First-principles data

| Crystal | Symmetry | Case | Method | Remark | Formation enthalpy [eV] | observed |
|---|---|---|---|---|---|---|
| ReSTe | I$\bar{4}$m2, no. 119 | neutral Re-on-S antisite, 24-atom cell, from the pure elements | MACE-MPA-0 (machine-learned potential) | - | 3.84 | - |
| ordered VMo$_4$Ge$_{1.5}$Si$_{1.5}$ | C2, no. 5 | neutral Ge-on-Si antisite (next to 2 Ge and 8 Mo), 32-atom cell, from the pure elements | r2SCAN+rVV10 | doubtful: it includes the strain energy of another functional's geometry | 0.78 | - |
| alpha-titanium | P6$_3$/mmc, no. 194 | neutral monovacancy, 36-atom cell, from the pure elements | spline MEAM (force field) | - | 2.27 | Ti (P63/mmc): vacancy formation energy 1.27 eV |
| CaCl2 | Fm-3m | neutral Cl vacancy, 24-atom cell, Cl-rich | MACE-MPA-0+D3(BJ) (machine-learned potential) | - | 3.41 | - |
| beta-silicon nitride | - | neutral interstitial H atom, 28-atom cell, Si-rich | PBEsol+D3(BJ) | doubtful: it includes the strain energy of another functional's geometry | 3.41 | - |
| ordered BiSbSe$_{1.5}$Te$_{1.5}$ | - | neutral Se monovacancy (next to 3 Bi and 3 Sb) in a sheet, 20-atom cell, from the pure elements | MACE-MPA-0+D3(BJ) (machine-learned potential) | - | 1.93 | - |
| ordered Ta$_{0.6}$Nb$_{0.4}$C | R$\bar{3}$m, no. 166 | neutral Nb monovacancy, 40-atom cell, from the pure elements | DFT (r2SCAN) | - | 4.21 | - |
| ordered WSe$_{0.5}$Te$_{1.5}$ | Pm, no. 6 | neutral interstitial H atom, 24-atom cell, from the pure elements | rev-vdW-DF2 | doubtful: it includes the strain energy of another functional's geometry | 0.73 | - |
| Sc3AlN4 | Pm-3m | neutral Sc vacancy, 32-atom cell, from the pure elements | vdW-DF-cx | doubtful: it includes the strain energy of another functional's geometry | 9.70 | - |
| Ga4AlAs5 | R3m | neutral Ga-on-Al antisite, 40-atom cell, from the pure elements | AM05 | doubtful: it includes the strain energy of another functional's geometry | 0.14 | - |
| Hg2Zn3S4Se | Cm | neutral S vacancy (site 2 of 4), 30-atom cell, from the pure elements | PET-OMAD-S (machine-learned potential) | - | 1.39 | - |
| BaLi$_4$P$_2$ | I4$_1$/amd, no. 141 | neutral P self-interstitial, 28-atom cell, from the pure elements | RPBE | doubtful: it includes the strain energy of another functional's geometry | 0.85 | - |